AgSn (Pm-3m) by r²SCAN → formation energy 0.21 eV/atom